Simulation summary

Sc₂Zr₂NbGa₃ [I4/m, #87]; PBE; volume per atom: 19.4 Å3/atom